Calculated properties

Calculations on Ca2Li2Se3 (R-3m) with HSE06+D3 yield a V/N of 21.2 Å³ per atom.
Calculations on LiBH4 (P212121) with r²SCAN yield a magnetic moment of 0.00 μB per atom.
Calculations on Ba2NbN3 (Cmc21) with r2SCAN+rVV10 yield a D_calc of 6.37 g/cm^3, a signed distance to the hull of all other phases (positive above) of 54 meV per atom and a cohesive energy of the solid of 5.53 eV/atom.
Calculations on Bi2Ni (Fm-3m) with r2SCAN+rVV10 yield a formation energy from the elements of 0.09 eV/atom.
With Boltzmann equation in PET-MAD, on a structure that the potential relaxed and DFT didn't, we obtain for AuNaO2 (C2/m) (temperature: 300) an off-diagonal fraction κ_OD/κ_L at 300 K (phonon Boltzmann transport, MLFF) of 1 %, a relative contribution of four-phonon processes to the scattering of heat-carrying modes at 300 K, from the Boltzmann transport equation with a machine-learned potential of 12 % and a mean free path above which phonons carry half of the heat at 300 K (Boltzmann transport, machine-learned potential) of 36.1 nm.
With r2SCAN, from the optical spectrum, we obtain for LiCuAl2 (Cmmm) a conduction-electron plasma energy of 4.17 eV.
Calculations on NbPtLi2O2 (P-6m2) with r2SCAN, harmonic yield a lowest Γ-point optical phonon frequency (r2SCAN, negative if imaginary) of 48 cm⁻¹, a r2SCAN wavenumber of the highest optical mode at Γ excluding the non-analytical term of 673 cm⁻¹, a lowest r2SCAN phonon frequency at zone-boundary points q = G/2 (negative if imaginary) of 30 cm⁻¹, a softest unstable phonon frequency calculated with the r2SCAN functional (negative, or 0 if there is none) of 0 cm⁻¹, a phonon cutoff frequency from r2SCAN of 675 cm⁻¹ and an average phonon frequency ⟨ω⟩ calculated with r2SCAN of 339 cm⁻¹.
Calculations on LiSbTeO6 (R3) with HSE06 yield a calculated E_g (direct) of 3.25 eV.
With r²SCAN, we obtain for AcBiO2Se (I4mm) an ion-clamped dielectric constant of 7.34, a lowest zone-centre optical mode frequency of 52 cm⁻¹, a frequency of the highest optical mode at the Γ point (LO–TO splitting included) of 507 cm⁻¹ and an average frequency ω_avg of the polar lattice vibrations of 63 cm⁻¹.
Calculations on PdBaO2 (Cmcm) with r²SCAN yield a relative coherence contribution to the lattice thermal conductivity at 300 K (BTE, r2SCAN) of 2 %, a lattice thermal conductivity anisotropy κ_max/κ_min at 300 K (r2SCAN) of 2.7, a smallest principal value of the lattice thermal conductivity tensor at 300 K calculated with the r²SCAN functional of 4.21 W/m-K, a mean relative phonon linewidth at 300 K (r2SCAN) of 2.3 %, a r2SCAN-BTE phonon thermal conductivity at 300 K, maximised over all directions of 11.33 W/m-K and a phonon mean free path at which the normalized cumulative κ_L reaches 0.5 (BTE with r2SCAN, T = 300 K) of 19.8 nm.
Calculations on 2H-NbSe2 (P63/mmc) with r²SCAN (remark: the magnetic order is undecided) yield a magnetic moment of 0.30 μB per atom.
With r2SCAN+U, we obtain for WO3 (Pm) a magnetic moment of 0.00 μB per atom.